compound  symmetry  system  theory  remark  maximum zone-center phonon frequency (no LO-TO splitting) [cm^-1]
Lu2MgO6Si  R-3, no. 148  -  r²SCAN+D3(BJ)  without LO-TO splitting  795
Ba2FN  R-3m, no. 166  at 8 GPa  DFT-r2SCAN  without LO-TO splitting  425
SrMoF6  P312  +0.8% biaxial strain in the (11-20) plane  DFT-PBEsol  without LO-TO splitting  607
AlCo4Ta  F-43m, no. 216  on the lattice of TaNiCo4  PET-OMat-S (machine-learned potential)  without LO-TO splitting  404
Al2CaZn2  P4/mmm, no. 123  -  optPBE-vdW  without LO-TO splitting  289
cotunnite-type Br2Pb  Pnma, no. 62  -  PET-OMAD-S (machine-learned potential)  without LO-TO splitting  141
HgPb4S3Se2  I4mm, no. 107  -  DFT-PBEsol  without LO-TO splitting  196
IrTi3Zr2  R-3m, no. 166  -  SevenNet-0 (machine-learned potential)  without LO-TO splitting  239